Simulation summary

Compound; Case; Functional; Remark; Calculated mean energy of the lowest Sn p level in the gap (above the valence band edge) [eV]; Calculated bottom of the lowest Sn p level in the gap (above the valence band edge) [eV]; Calculated top of the lowest Sn p level in the gap (above the valence band edge) [eV]; Filling of the lowest Sn p level in the gap [%]; Share on Sn of the lowest Sn p level in the gap [%]
4H-SiC:Sn (P63mc, [Sn] = 3.0×10²¹ cm⁻³, 6.25% of C sites); periodically repeated neutral dopants, h site coordinated by 4 Si, r2SCAN lattice constants of the pristine host, site symmetry 3m, no SOC; TASK on r²SCAN geometries; "not checked against measurements; another form is close in energy, and other methods may prefer it; the doped cell is a semimetal"; 1.46; 0.78; 2.13; 100; 36
4H-SiC:Sn (P63mc, [Sn] = 1.3×10²¹ cm⁻³, 2.78% of C sites); periodically repeated neutral dopants, h site coordinated by 4 Si, r2SCAN lattice constants of the pristine host, site symmetry 3m, no SOC; HSE06 on r²SCAN geometries; "not checked against measurements; another form is close in energy, and other methods may prefer it; the valence band edge is ill-defined"; 0.150; 0.15; 0.15; 100; 38